{"compound": "Ti3Sn", "space_group": "I4/mmm", "system": "(100) surface, 8.0 Å film", "method": "optPBE-vdW", "density of states N(E) averaged over approximately EF ± 0.2 eV [states/eV per atom]": 1.253}
{"compound": "La2Ni2In", "space_group": "P4/mbm", "system": "(100) surface, 11.3-Å-thick slab", "method": "PBEsol", "density of states N(E) averaged over approximately EF ± 0.2 eV [states/eV per atom]": 0.776}
{"compound": "Ti2VSi2Ge", "space_group": "Cmmm", "system": "(010) surface, 6.4-Å-thick slab", "method": "r2SCAN+rVV10", "remark": "doubtful", "density of states N(E) averaged over approximately EF ± 0.2 eV [states/eV per atom]": 0.607, "spin polarisation in the vicinity of the Fermi level [%]": -6.55, "highest spin magnetic moment among all atomic sites [Bohr magnetons]": 1.319}
{"compound": "PtTe5", "system": "thin (100)-oriented layer, approx. thickness 10 Å, Se instead of the outermost Te", "method": "r²SCAN", "density of states N(E) averaged over approximately EF ± 0.2 eV [states/eV per atom]": 0.486}
{"compound": "Ba2Cu3Se2O2", "space_group": "I4/mmm", "system": "(100) surface, 4.0-Å-thick slab", "method": "r²SCAN", "remark": "doubtful", "density of states N(E) averaged over approximately EF ± 0.2 eV [states/eV per atom]": 0.426}
{"compound": "Ca2Pd6Sb", "space_group": "C2/m", "system": "(100) surface, 9.5-Å-thick slab", "method": "v2-sregTM", "density of states N(E) averaged over approximately EF ± 0.2 eV [states/eV per atom]": 0.465}
{"compound": "Sr2PdGa10", "space_group": "I4/mmm", "system": "(101) surface, 4.3 Å film", "method": "r²SCAN", "density of states N(E) averaged over approximately EF ± 0.2 eV [states/eV per atom]": 0.453}
{"compound": "Ta4Nb4Mo", "space_group": "I4/mmm", "system": "(110) surface, 13.8-Å-thick slab", "method": "HSE06", "density of states N(E) averaged over approximately EF ± 0.2 eV [states/eV per atom]": 1.018}